Simulation summary

With PBEsol, we obtain for Ir₄Rh₄Zn₄Al₃Ga (P4̄2m) a heat of formation of -0.63 eV atom⁻¹. With r2SCAN+D3(BJ), we obtain for C4H12Ag2N4O8Pt (P21/c) (at 0.5 GPa) a calculated lowest direct band-gap energy E_dir of 1.562 eV. Calculations on CaGaSn (P6₃/mmc) with HSE06 yield a calculated E_gap of 0.00 eV. With PBEsol, we obtain for CoAg (R-3m) (spins alternating (0001) planes) an atomic volume of 13.7 Å^3/atom.